According to r2SCAN+rVV10, P63mc CdS(11-20) on Fm-3m Na2Te(110) has a work of separation (WoS) of 0.476 J/m2, a shortest nearest-neighbour distance across the interface of 2.65 Å and an interface dipole of 1.08 eV.